[r2SCAN] Cu2MgHfSe4 (space group P-3m1): volume = 20.8 Å³/atom